## HfCoSi (Pnma, No. 62), (001) face, slab thickness = 7.0 Å
r2SCAN+rVV10+SOC results
density of states N(E) averaged over approximately E_F ± 0.2 eV: 0.898 states/eV per atom

## Mg2CdZnSe4 (Cm, No. 8), (010) face, slab thickness = 4.2 Å
LDA results
ionisation energy: 6.41 eV